NO adsorbed on Ru(0001) bearing a monolayer H overlayer in fcc hollows, coverage 0.99 per nm², intact by rev-vdW-DF2 (remark: not checked against measurements; a bond of the surface opens) => binding energy to the surface (negative if bound) -1.42 eV
Si-I, Cd on a lattice site (Cd_Si), charge +1, spin 3/2, about Td symmetry, nucleus: Si with 4 Si at 2.35 Å, 7.72 Å from the atom with the most spin, mean of 12 alike by HSE06 => Voronoi atomic spin population ρ 0.016 electrons, s contribution to the site's PAW-sphere spin magnetisation 0.001 electrons, local p-channel spin population (PAW-sphere projection) 0.007 electrons, d-projected spin magnetization within the atom's PAW sphere 0.001 electrons
Ir(111), with a quarter layer of O in fcc hollows (2×2), C atom (bonded to 2 H and 2 C; 4.1 Å above the adsorbate-free surface's top heavy atom) of intact adsorbed Ru(EtCp)2, coverage 0.98 per nm² by r²SCAN+rVV10 (remark: partly dissociated, with a bond stretched by over 18%) => r(C-H) 1.09 Å, smallest bonded C–C distance 1.49 Å, largest bonded C–C distance 1.53 Å
gas-phase ligand exchange Si(CH3)3(N(CH3)2) + Zn(C2H5)2 → Si(CH2CH3)(CH3)3 + Zn(N(CH3)2)(C2H5) by transition-state theory with Eckart tunneling on ωB97M-V//ωB97X-D3(BJ) (remark: not checked against measurements) => log10(k_∞/k_coll) at 100 °C -25.9, log10(k_∞/k_coll) at 200 °C -22.2, log10(k_∞/k_coll) at 300 °C -19.7, log10(k_∞/k_coll) at 400 °C -18.0
gas-phase reaction Mo(iPrCp)2H2 → Mo(iPrCp)H2 + iPrCp by a collision-limit estimate on ωB97M-V//PBE0-D3(BJ) (remark: not checked against measurements; unsure, as CCSD(T) disagrees; a ground state's spin is unsure) => upper limit of log10 k∞ (k∞ in s⁻¹) at 200 °C -29.7, upper limit of log10 k∞ (k∞ in s⁻¹) at 300 °C -20.3, upper limit of log10 k∞ (k∞ in s⁻¹) at 400 °C -13.8
IrAl(110) surface (CsCl prototype) with one tantalum adatom per simulation cell, 101 Å² surface cell by r²SCAN + Boltzmann transport (remark: this method missed its lab check on pure metals; a wider cell would probably scatter more) => 1 − p, with p the Fuchs specularity parameter (0 for specular reflection) 0.369, resistivity increase due to surface scattering times film thickness, per surface, for thick films, averaged over the direction of current flow 16.05 μΩ cm nm, (ρ_film − ρ_0)·t/2 for a thick film with two identical surfaces, j ∥ [001] 10.28 μΩ cm nm, (ρ_film − ρ_0)·t/2 for a thick film with two identical surfaces, j ∥ [1-10] 21.63 μΩ cm nm, effective diffuse-scattering area per defect 12.3 Å², Δ(ρt) relative to the clean surface, per defect per nm² 5.34 μΩ cm nm
organosilicate glass (SiCOH) with one methyl group to three Si (modelled as Si30C10O55H30), reaction Si-O + NH3 → Si-NH2 + H-O of one molecule with one Si-O bond, lowest found in a search over such bonds by PBE0-D3(BJ) on r²SCAN+rVV10 geometries (remark: barely checked against measurements; the glass is a bond-switching model; probably about 0.2 eV too low, to judge by coupled cluster on molecules) => energy of the activated complex relative to the free gas and the bare glass 0.56 eV
OH-terminated amorphous Al2O3 (7.2 OH nm⁻²), full inhibitor layer of CF3COOH (bound by CF3COOH + OH* → C2O2F3* + H2O), 1.11 nm² cell, 3.6 molecules per nm² by rev-vdW-DF2//r²SCAN+rVV10 (remark: r2SCAN+rVV10 missed its lab check on layers' densities and losses; one patch of a glass that a learned potential made; the slab has a lower form) => mean reaction energy, ΔE_rxn, per molecule -0.54 eV, reaction energy for refilling the vacancy left by the most weakly bound molecule -0.17 eV
a regular Hf-O bond near the interface of amorphous HfO2 on amorphous In2O3, 2.0 Å into the amorphous HfO2 from interface 1, total charge 0, reaction: Hf-O + H2 → Hf-H + H-O by RPBE + transition-state theory with a kT/h prefactor (remark: one path at one site in one model; an end point may not be fully relaxed; not checked against measurements) => common logarithm of the forward rate coefficient in s⁻¹, with zero-point correction, at 125 °C -8.1, common logarithm of the forward rate coefficient in s⁻¹, with zero-point correction, at 400 °C 0.7
a-In–Ga–Zn–O with cation ratio In:Ga:Zn = 1:2:1, O atom (bonded to 3 Ga; 2.58 Å from the defect) at an O vacancy holding two H (charge +2; as one H on metal and a hydroxyl; the missing O was bonded to 2 In, 1 Ga and 1 Zn; nearest metals Zn at 2.0 Å, Ga at 2.1 Å, In at 2.5 Å, In at 2.9 Å and Ga at 3.2 Å) by r²SCAN (remark: such values missed their lab check; a learned potential made the glass) => nuclear quadrupole coupling constant C_Q of ¹⁷O 5.35 MHz, EFG asymmetry parameter η 0.04
gaseous CuCl(NCMe), name: (acetonitrile)chlorocopper by ωB97X-D3(BJ) => Cu-Cl internuclear distance 2.093 Å, Cu-N internuclear distance 1.866 Å, angle subtended at Cu by Cl and N 180 deg
non-crystalline MgSiO3, one H2 molecule by PBE0-D3(BJ) on r²SCAN+rVV10 geometries (remark: not checked against measurements; a learned potential made the glass) => solution energy at the most stable site (relative to the free gas, negative if bound, median of 5 cells) -0.16 eV